Cu7Nb6 (R-3m, rhombohedral), (10-11)-oriented surface, 4.2 Å thin film by GGA-PBEsol => surface formation energy 2.33 J/m^2
NbHfTiC3 (I4mm, tetragonal), (1 1 0)-oriented surface, 6.7 Å thin film by r²SCAN => surface formation energy 1.65 J/m^2
PdAu2Sn2 (C2/c), (001) surface, 13.1 Å film by rev-vdW-DF2 (remark: doubtful: it includes the strain energy of another functional's geometry) => surface formation energy 0.92 J/m^2
delafossite AgScO2 (R-3m, rhombohedral), (11-20)-oriented surface, 9.6 Å thin film by WC (remark: doubtful: it includes the strain energy of another functional's geometry) => surface formation energy 1.05 J/m^2
Ni2PdCo (P3m1, trigonal), (11-20)-oriented surface, 7.7 Å thin film by r²SCAN => surface formation energy 1.86 J/m^2
AlFe2Ti (Fm-3m, cubic), (1 1 0)-oriented surface, 8.1 Å thin film by EAM (force field) => surface formation energy 1.50 J/m^2
NiCo2Fe (P4mm, tetragonal), (1 1 0)-oriented surface, 3.5 Å thin film by BEEF-vdW (remark: doubtful: it includes the strain energy of another functional's geometry) => surface formation energy 2.36 J/m^2
Sr2Ag2Ga (C2/c), (100) surface, 5.0 Å film by HSE (remark: doubtful: it includes the strain energy of another functional's geometry) => surface formation energy 0.54 J/m^2
PdCoY4 (C2/c, monoclinic), (0 0 1)-oriented surface, 5.1 Å thin film by r²SCAN => surface formation energy 0.98 J/m^2
Mn3NaO6 (C2/m, monoclinic), (0 1 0)-oriented surface, 4.2 Å thin film by PBEsol+SOC (remark: doubtful: it includes the strain energy of another functional's geometry) => surface formation energy 1.39 J/m^2
KRbN4 (C2/m, monoclinic), (0 1 0)-oriented surface, 8.9 Å thin film by LDA (remark: doubtful: it includes the strain energy of another functional's geometry) => surface formation energy 0.38 J/m^2
TiAl3-type Ni3Ta, (1 0 0)-oriented surface, 7.2 Å thin film by vdW-DF2 (remark: doubtful: it includes the strain energy of another functional's geometry) => surface formation energy 2.14 J/m^2